{"compound": "amorphous In-Ga-Zn-O (In:Ga:Zn = 2:1:3)", "system": "Zn atom (bonded to 4 O; 3.10 Å from the defect) at interstitial H (charge +1; as a hydroxyl; nearest metals Ga at 2.5 Å, In at 2.5 Å, Ga at 2.8 Å, Zn at 2.9 Å and In at 2.9 Å)", "method": "LAK on r2SCAN geometries", "remark": "such values missed their lab check; a learned potential made the glass", "quadrupole coupling C_Q of ⁶⁷Zn [MHz]": 12.5}
{"compound": "amorphous Ga-Zn oxide (Ga:Zn = 1:1)", "system": "Zn atom (bonded to 4 O; to 5 O without the defect; 2.26 Å from the defect) at an O vacancy (charge 0; the missing O was bonded to 2 Ga and 1 Zn; nearest metals Ga at 1.5 Å, Ga at 1.6 Å, Zn at 2.3 Å, Zn at 3.3 Å and Ga at 3.6 Å)", "method": "HSE06 on r2SCAN geometries", "remark": "such values missed their lab check; a learned potential made the glass", "quadrupole coupling C_Q of ⁶⁷Zn [MHz]": 22.3}
{"compound": "amorphous In-Zn-O with In:Zn = 2:1", "system": "Zn atom (bonded to 4 O; 2.39 Å from the defect) at interstitial H (charge -1; as a hydroxyl; nearest metals Zn at 2.4 Å, In at 2.8 Å, In at 2.9 Å, In at 3.0 Å and In at 3.1 Å)", "method": "DFT (r2SCAN)", "remark": "such values missed their lab check; a learned potential made the glass; metals trap two of the electrons, and in HSE06 such forms are almost never as stable as charge +1", "quadrupole coupling C_Q of ⁶⁷Zn [MHz]": -26.4, "field-gradient asymmetry η": 0.68}
{"compound": "amorphous In-Zn-O with In:Zn = 1:5", "system": "Zn atom (bonded to 4 O at 1.92 to 2.05 Å), defect-free, quenched sample 5", "method": "LAK on r2SCAN geometries", "remark": "such values missed their lab check; a learned potential made the glass", "quadrupole coupling C_Q of ⁶⁷Zn [MHz]": 17.3}
{"compound": "amorphous Ga-Zn-O with Ga:Zn = 1:5", "system": "Zn atom (bonded to 3 O and 1 H; to 4 O without the defect; 1.85 Å from the defect) at an O vacancy holding one H (charge +1; as H on metal; the missing O was bonded to 4 Zn; nearest metals Zn at 1.6 Å, Zn at 2.0 Å, Zn at 2.1 Å, Zn at 2.9 Å and Zn at 3.5 Å)", "method": "LAK on r2SCAN geometries", "remark": "such values missed their lab check; a learned potential made the glass", "quadrupole coupling C_Q of ⁶⁷Zn [MHz]": 17.7}
{"compound": "amorphous In-Zn-O with In:Zn = 1:3", "system": "Zn atom (bonded to 4 O at 1.92 to 2.06 Å), defect-free, quenched sample 5", "method": "LAK on r2SCAN geometries", "remark": "such values missed their lab check; a learned potential made the glass", "quadrupole coupling C_Q of ⁶⁷Zn [MHz]": 15.2}
{"compound": "amorphous In-Zn-O with In:Zn = 1:2", "system": "Zn atom (bonded to 3 O and 1 H; to 4 O without the defect; 1.63 Å from the defect) at an O vacancy holding one H (charge -1; as H on metal; the missing O was bonded to 3 Zn; nearest metals Zn at 1.7 Å, Zn at 1.7 Å, Zn at 2.8 Å, Zn at 3.1 Å and In at 3.1 Å)", "method": "LAK on r2SCAN geometries", "remark": "such values missed their lab check; a learned potential made the glass; it may ionize in a larger cell; metals trap two of the electrons, and in HSE06 such forms are almost never as stable as charge +1; includes a lasting rearrangement of the glass", "quadrupole coupling C_Q of ⁶⁷Zn [MHz]": 9.8}
{"compound": "amorphous In-Ga-Zn-O (In:Ga:Zn = 1:3:6)", "system": "Zn atom (bonded to 4 O; 2.00 Å from the defect) at an O vacancy (charge +2; the missing O was bonded to 1 In and 3 Zn; nearest metals Zn at 2.0 Å, Zn at 2.0 Å, In at 2.4 Å, Zn at 2.5 Å and Zn at 2.9 Å)", "method": "LAK on r2SCAN geometries", "remark": "such values missed their lab check; a learned potential made the glass", "quadrupole coupling C_Q of ⁶⁷Zn [MHz]": -20.4}